Calculated properties

crystal & system & method & remark & adiabatic ionization energy [eV] \\
\hline
gaseous P(iPr)3 & name: triisopropylphosphine & B2GP-PLYP-D3(BJ)//ωB97X-D3(BJ) & not checked against measurements & 7.15 \\